First-principles data

compound & system & functional & remark & result \\
\hline
α-cristobalite SiO$_2$(101) slab bearing 4.9 single silanols (≡Si-OH) per square nanometer of surface & band of the symmetric B-O stretch of OH bonded to B (mixed with the Si-O stretch of O bonded to B and Si; motion of the slab's own bonds; one mode per cell) at the reacting site before the step B-O-H* + HfCl4 → B-O-HfCl3* + HCl (earlier: BCl3 binds at O-H and loses Cl as HCl, then H2O replaces the grafted group's Cl with OH, releasing HCl (twice)), 1.6 nm² supercell & rev-vdW-DF2 & - & average bond length for the stretching mode 1.380 angstrom \\
clean Mo(110) surface & band of the antisymmetric C-H stretch of CH3 bonded to Si (2 modes per cell) at the reacting site after the step SiHMe3 → SiMe3* + H*, 1.1 nm² supercell & r2SCAN+rVV10 & the product may have lower forms & average bond length for the stretching mode 1.093 angstrom; longitudinal Cartesian force constant between the bonded atoms 30.3 eV/Å² \\
Si(001)-2×1 surface without adsorbates & band of the Si-H stretch of SiH bonded to three Si (one mode per cell) at the reacting site after the step SiH3Cl(g) → SiH2Cl* + H* (at neighbouring atoms of two dimers in one row (bare Si and bare Ge)), 2.4 nm² supercell & GGA-PBEsol & the product may have lower forms & average bond length for the stretching mode 1.508 angstrom \\
clean Ru(0001) surface & band of the symmetric Ru-N stretch of N bonded to two C and two Ru (mixed with the Ru-C stretch of CH2 bonded to N and Ru; one mode per cell) at the reacting site after the step NMe2* → MeN=CH2* + H* (earlier: NMe2 is adsorbed alone), 1.0 nm² supercell & r2SCAN+rVV10 & the product may have lower forms & average bond length for the stretching mode 2.098 angstrom; longitudinal Cartesian force constant between the bonded atoms 7.0 eV/Å²; relative weight of the specified vibration in the band 34 % \\
a-InGaZnO$_4$ with 6.9 surface OH sites per nm² & band of the Ga-O stretch of O bonded to Ga and W (mixed with the W-O stretch of O bonded to Ga and W; one mode per cell) at the reacting site after the step O-H* + O-WF5* → (O)2WF4* + HF (earlier: WF6 binds at O-H and loses F as HF), 1.2 nm² supercell & r2SCAN+rVV10 & one small patch, and a learned potential made the glass; the product may have lower forms & average bond length for the stretching mode 1.843 angstrom; longitudinal Cartesian force constant between the bonded atoms 11.1 eV/Å²; relative weight of the specified vibration in the band 70 % \\
hydroxylated monoclinic HfO$_2$(-111) with terminal and bridging OH densities of 2.3 and 2.3 nm⁻² respectively & band of the Hf-F stretch of F bonded to Hf and Mo (3 modes per cell) at the reacting site after the step O-H* + MoF6 → O-MoF5* + HF, 1.3 nm² supercell & rev-vdW-DF2 & other bonds also changed, which the equation doesn't show; the product may have lower forms & average bond length for the stretching mode 2.105 angstrom \\
W(110), with half a layer of O in threefold hollows (2×1) & band of the antisymmetric W-O stretch of O bonded to Si and three W (the higher in wavenumber of 2 such; one mode per cell) at the reacting site after the step SiMe3(NMe2) → SiMe3* + NMe2*, 1.1 nm² cell & GGA-PBEsol & the product may have lower forms & average bond length for the stretching mode 2.133 angstrom \\
β-Si3N4(0001) with 6.0 NH2 and 6.0 NH per nm² & band of the Si-N stretch of NH2 bonded to Hf and Si (the lower in wavenumber of 2 such; one mode per cell) at the reacting site after the step N-H* + HfBr4 → N-HfBr3* + HBr, 1.5 nm² cell & r2SCAN+rVV10 & the product may have lower forms & average bond length for the stretching mode 1.790 angstrom; longitudinal Cartesian force constant between the bonded atoms 12.7 eV/Å² \\
4H-SiC(0001) with 1 ML of OH atop the surface Si atoms & band of the O-H stretch of hydrogen-bonded OH bonded to Si (the 3rd highest in wavenumber of 3 such; one mode per cell) at the reacting site after the step O-H* + HfCl4 → O-HfCl3* + HCl, 1.0 nm² supercell & r2SCAN+rVV10 & an idealized termination; the product may have lower forms & average bond length for the stretching mode 0.978 angstrom; longitudinal Cartesian force constant between the bonded atoms 40.6 eV/Å²; H-bond length d(H···Cl) 2.09 angstrom \\
Al$_2$O$_3$(0001) (α phase, bare surface) & band of the antisymmetric Al-O stretch of O bonded to three Al and Hf (mixed with the symmetric Hf-O stretch of O bonded to three Al and Hf; Al-O stretch of O bonded to three Al and Hf; the higher in wavenumber of 2 such; one mode per cell) at the reacting site before the step HfCl3* → HfCl2* + Cl* (earlier: HfCl4 dissociates at its bond to Cl), 1.4 nm² supercell & r2SCAN+rVV10 & other bonds also changed, which the equation doesn't show & average bond length for the stretching mode 1.805 angstrom; longitudinal Cartesian force constant between the bonded atoms 10.9 eV/Å²; relative weight of the specified vibration in the band 47 % \\
bare (111) facet of Cu$_2$O & band of the Hf-Cl stretch of Cl bonded to Hf (mixed with the Cu-O stretch of O bonded to three Cu and Hf; one mode per cell) at the reacting site after the step HfCl4 → HfCl3* + Cl*, 1.2 nm² supercell & rev-vdW-DF2 & another termination may be more stable; the product may have lower forms & average bond length for the stretching mode 2.355 angstrom \\
clean Rh(111) surface & band of the symmetric C-H stretch of CH3 bonded to Si (3 modes per cell) at the reacting site after the step SiMe3(NMe2) → SiMe3* + NMe2*, 1.0 nm² supercell & r2SCAN+rVV10 & the product may have lower forms & average bond length for the stretching mode 1.098 angstrom; longitudinal Cartesian force constant between the bonded atoms 29.2 eV/Å² \\
Ir(111), with a quarter layer of O in fcc hollows (2×2) & band of the C-C stretch of CH bonded to two C and Ir (mixed with the bend of CH bonded to two C and Ir; the higher in wavenumber of 2 such; one mode per cell) at the reacting site after the step RuCp2 → Ru(C5H5)* + C5H5*, 1.0 nm² cell & GGA-PBEsol & the product may have lower forms & average bond length for the stretching mode 1.429 angstrom \\